Co1 Cu5 Pd6 (space group Immm)
functional: r2SCAN
nearest-neighbour bond length d(Co–Pd): 2.58 Å
nearest-neighbour bond length d(Pd–Cu): 2.58 Å